DFT results

When a C atom (in C4H12NSi; bonded to 3 H and N; one of 2 alike) of the adsorbed product of the step O-H* + SiMe2(NMe2)2 → O-SiMe2(NMe2)* + HNMe2 on OH-terminated m-HfO<sub>2</sub>(-111) (terminal OH: 2.3 nm⁻², bridging OH: 2.3 nm⁻²) (adsorbed at a surface density of 0.76 × 10¹⁴ per cm²) is calculated with PBEsol ΔSCF on r2SCAN+rVV10 geometries (remark: not checked against measurements; the product may have lower forms), the C 1s core-level binding energy minus that of C bonded to 3 H and one N in SiMe2(NMe2)2(g) is -0.55 eV.